1. clean iridium (111) surface, ordered monolayer of the alkyne C6H10 (R-C≡CH → RCC* + ½ H2, R = butyl), 4.49 molecules per square nanometre, with 2 in the computational cell: optB88-vdW on rev-vdW-DF2 geometries (remark: not checked against measurements; a thicker slab probably binds a little more strongly) monolayer formation energy per molecule from the uncoated substrate and the vapor (negative values favorable) -1.76 eV
2. unmodified RuAl (110) surface, ordered monolayer of the phosphonic acid C10H6F17O3P (R-PO(OH)2 → RPO3H* + ½ H2, R = 1H,1H,2H,2H-perfluorodecyl), 3.19 molecules per square nanometre, with 2 in the computational cell: rev-vdW-DF2 (remark: not checked against measurements; r2SCAN+rVV10's magnetism here may be an artefact) monolayer formation energy per molecule from the uncoated substrate and the vapor (negative values favorable) -2.55 eV, ΔE_rxn per unit area (vs uncoated surface + gas, negative if exothermic) -8.1 eV/nm², bare-substrate work function 4.97 eV
3. unpassivated (110) face of rutile-structured SnO₂, ordered monolayer of the alcohol C8H18O (R-OH → RO* + H*, R = octyl, H* on a surface anion), 2.33 molecules per square nanometre, with 1 in the computational cell: r2SCAN+rVV10 on rev-vdW-DF2 geometries (remark: not checked against measurements; sensitive to the slab's thickness) monolayer formation energy per molecule from the uncoated substrate and the vapor (negative values favorable) -2.64 eV
4. bare WC(0001), ending in W, ordered monolayer of the phosphonic acid C6H7O3P (R-PO(OH)2 → RPO3H* + ½ H2, R = phenyl), 3.9 molecules per square nanometre, with 2 in the computational cell: BEEF-vdW on rev-vdW-DF2 geometries (remark: not checked against measurements) monolayer formation energy per molecule from the uncoated substrate and the vapor (negative values favorable) -2.50 eV, bare-substrate work function 5.11 eV
5. bare NiAl(110), ordered monolayer of the phosphonic acid C11H25O4P (R-PO(OH)2 → RPO3H* + ½ H2, R = 11-hydroxyundecyl), 3.46 molecules per nm², 2 per cell: BEEF-vdW on rev-vdW-DF2 geometries (remark: not checked against measurements) monolayer formation energy per molecule from the uncoated substrate and the vapor (negative values favorable) -2.82 eV, bare-substrate work function 4.91 eV
6. clean rhodium (111) surface, ordered monolayer of the phosphonic acid C2H7O3P (R-PO(OH)2 → RPO3H* + ½ H2, R = ethyl), 4.6 molecules per square nanometre, with 2 in the computational cell: BEEF-vdW on rev-vdW-DF2 geometries (remark: not checked against measurements) monolayer formation energy per molecule from the uncoated substrate and the vapor (negative values favorable) -0.90 eV, bare-substrate work function 5.36 eV
7. pristine (-111) facet of monoclinic-phase ZrO₂, ordered monolayer of the phosphonic acid C11H25O4P (R-PO(OH)2 → RPO3H* + H*, R = 11-hydroxyundecyl, H* on a surface anion), 4.51 molecules per square nanometre, with 2 in the computational cell: r2SCAN+rVV10 on rev-vdW-DF2 geometries (remark: not checked against measurements; a proton has passed between the heads, so the equation gives their average form) monolayer formation energy per molecule from the uncoated substrate and the vapor (negative values favorable) -3.75 eV
8. clean platinum (111) surface, ordered monolayer of C6H6O (R-OH → RO* + ½ H2, R = phenyl), 5 molecules per square nanometre, with 2 in the computational cell: optB88-vdW on rev-vdW-DF2 geometries (remark: not checked against measurements) monolayer formation energy per molecule from the uncoated substrate and the vapor (negative values favorable) -0.18 eV